Calculated properties

1. hexagonal CuSrSi in P63/mmc, no. 194, slab: large: r2SCAN (remark: +0.49 eV on another face) NH adsorption energy minus N2 adsorption energy with the r2SCAN meta-GGA functional -0.25 eV